Calculated properties

r2SCAN predicts that the (211) face of tetragonal Ga₆CdGeAs₈ (#111) has a surface energy per unit area of 0.8 J/m2.
r2SCAN gives RhGe4 (P3121) a formation energy per atom of -0.1 eV/atom.
r2SCAN predicts that rhombohedral Be₃N₂ (beryllium nitride) (#167) has a bulk elastic modulus of 221 GPa.
r2SCAN predicts that cubic intermetallic Ni₉Rh₄In₃ (#215) has a highest magnetic moment on any atom of 0.84 μ_B, a magnetization of 0.37 T, an abs(P(E_F)) of 38 % and an energy of the lowest non-ferromagnetic order relative to the ferromagnetic state of 53 meV per magnetic atom.
r2SCAN+U gives orthorhombic PtCuY₂Ba₂O₈ (#62) a bulk elastic modulus of 132 GPa.
r2SCAN predicts that Si3BN5 (P63/mmc) has a formation energy per atom of -1.0 eV/atom.
r2SCAN+rVV10 predicts that Y2FeS5 (P21/c) has a V/N of 21 Å^3/atom.
r2SCAN gives orthorhombic NaCaSb (sodium calcium antimonide) (#62) a relative total energy ΔE of the ZrBeSi-type polymorph of 17 meV/atom.
HSE06 predicts that triclinic Be₄Ni₃Al₅O₁₆ (beryllium nickel aluminum oxide) (#2) has a V/N of 8 Å^3/atom.
r2SCAN+rVV10 predicts that orthorhombic Mg₅CBi₂ (#62) has a ρ_calc of 5.39 g/cm3, an energy relative to the most stable decomposition products of 54 meV/atom, an E_coh per atom of 2.88 eV/atom and an electronic density of states at the Fermi level N(E_F) of 0.01 per eV per atom.
r2SCAN+rVV10 gives monoclinic Rb₃Cr₂Se₄ (rubidium chromium selenide) (#15) a bulk elastic modulus of 24 GPa.
r2SCAN+rVV10 predicts that trigonal GaMnMg₂LaP₄ (#156) has a magnetic moment of 0.0 μB per atom.
r2SCAN+rVV10 predicts that orthorhombic Mg₂S₂O₄ (#17) has a formation energy per atom of -2.0 eV/atom.
r2SCAN gives monoclinic Cr₄Si₃ (chromium silicide) (#10) a ρ_calc of 5.61 g/cm3, an energy relative to the most stable decomposition products of 44 meV/atom, an E_coh per atom of 4.17 eV/atom and an electronic density of states at the Fermi level N(E_F) of 0.48 per eV per atom.
r2SCAN gives the (213) face of tetragonal intermetallic ZrMn₂Fe₆ (#141) a surface energy per unit area of 2.0 J/m2.
r2SCAN+U predicts that monoclinic FeVO₄H₂ (#11) has a ρ_calc of 4.10 g/cm3 and an energy relative to the most stable decomposition products of 2 meV/atom.
r2SCAN+rVV10 gives tetragonal TiCoZnSb₂ (titanium cobalt zinc antimonide) (#139) a highest magnetic moment on any atom of 1.62 μ_B, a magnetization of 0.00 T, an abs(P(E_F)) of 0.00 % and an energy of the lowest non-ferromagnetic order relative to the ferromagnetic state of -43 meV per magnetic atom.
r2SCAN predicts that monoclinic Cu₂Hg₂SnSe₅ (copper mercury tin selenide) (#5) has a formation energy per atom of -0.3 eV/atom.
r2SCAN gives tetragonal Fe₃B₂ (iron boride) (#127) a magnetic moment of 1.4 μB per atom.
r2SCAN+rVV10 predicts that tetragonal Mn₂TeCl₂ (#119) has a highest magnetic moment on any atom of 4.20 μ_B, a magnetization of 0.00 T and an energy of the lowest non-ferromagnetic order relative to the ferromagnetic state of -96 meV per magnetic atom.
r2SCAN+rVV10 predicts that monoclinic Ni₃GaAs₃ (nickel gallium arsenide) (#8) has a ρ_calc of 7.63 g/cm3, an energy relative to the most stable decomposition products of 74 meV/atom, an E_coh per atom of 4.13 eV/atom and an electronic density of states at the Fermi level N(E_F) of 0.37 per eV per atom.
r2SCAN gives tetragonal intermetallic CaNi₂ (#141) a formation energy per atom of 0.0 eV/atom.
r2SCAN predicts that triclinic Ga₃BaSbO₅ (#2) has a ρ_calc of 5.72 g/cm3, an energy relative to the most stable decomposition products of 105 meV/atom, an E_coh per atom of 4.71 eV/atom and an electronic density of states at the Fermi level N(E_F) of 0.06 per eV per atom.
r2SCAN predicts that HfTaMoFe6 (I41md) has a ρ_calc of 10.68 g/cm3, an energy relative to the most stable decomposition products of 73 meV/atom, an E_coh per atom of 5.39 eV/atom and an electronic density of states at the Fermi level N(E_F) of 0.67 per eV per atom.